Computed values

| formula | system | method | remark | reaction energy including product desorption, at the best site found [eV] |
|---|---|---|---|---|
| a-SiO2 with 4.1 OH/nm² | reaction O-H* + O-GeH3* → (O)2GeH2* + H2 (later ligand exchange; following O-H* + Ge2H6 → O-GeH3* + GeH4; the grafted Ge is bonded to one O of the surface; GeH3 = germyl), 1.45 nm² slab cell | ωB97M-V//r2SCAN+rVV10 | not checked against measurements; one patch of a glass that a learned potential made | 0.12 |